Computed values

r2SCAN+rVV10 with HSE06 band edges gives the bcc Cs(100)/tetragonal PrOI(001) interface (remark: this method failed a lab check: a barrier's change between two metals on one substrate; 4f levels left out) an n-type barrier height of 0.29 eV and a p-type barrier height of 4.03 eV.
r2SCAN with HSE06 band edges gives a CoSi2/ZnO(10-10) Schottky junction (remark: this method failed its lab check) an n-type barrier height of -0.03 eV and a p-type barrier height of 2.53 eV.
r2SCAN with HSE06 band edges predicts that a V3Pt/Ge(111) Schottky junction (remark: this method failed its lab check) has an n-type barrier height of 0.41 eV and a p-type barrier height of 0.24 eV.
r2SCAN with hybrid band edges gives a film of a-Nd0.7P0.3O1.8 on GaN (remark: a learned potential made the glass; this method failed a lab check: barrier for electrons; 4f levels left out) a conduction band offset (CBO, the insulator relative to the semiconductor) of 2.691 eV.
r2SCAN+rVV10 with HSE06 band edges gives the Sn(100)/ZnF2(110) interface an n-type barrier height of 0.98 eV.
r2SCAN with HSE06 band edges gives V3Sb on c-BN(110) (remark: this method failed its lab check) an n-type barrier height of 3.30 eV and a p-type barrier height of 2.48 eV.
r2SCAN with HSE06 band edges gives a Gd5Si3/Si(100) Schottky junction, with interfacial Zr (remark: this method failed its lab check; 4f levels left out) an n-type barrier height of 0.13 eV and a p-type barrier height of 0.99 eV.
r2SCAN+rVV10 with HSE06 band edges predicts that R-3m SrSn2As2(0001) on F-43m GaP(110) (remark: this method failed a lab check: a barrier's change between two metals on one substrate) has an n-type barrier height of 1.17 eV and a p-type barrier height of 1.04 eV.
r2SCAN+rVV10 with HSE06 band edges predicts that P63/mmc C(0001) on P42/m La2Pd2O5(100) (remark: this method failed a lab check: a barrier's change between two metals on one substrate) has an n-type barrier height of 1.93 eV and a p-type barrier height of 0.93 eV.
r2SCAN+rVV10 with HSE06 band edges gives Tl(0001) on ThO2(111) (fluorite structure) an n-type barrier height of 2.29 eV.
r2SCAN with HSE06 band edges predicts that a CuAl2/AlGaSb2(001) Schottky junction (remark: this method failed its lab check) has an n-type barrier height of 0.47 eV and a p-type barrier height of 0.38 eV.
r2SCAN+rVV10 with HSE06 band edges predicts that the fcc Au(110)/cubic Y3Al5O12(110) interface (remark: this method failed a lab check: a barrier's change between two metals on one substrate) has an n-type barrier height of 3.33 eV and a p-type barrier height of 2.91 eV.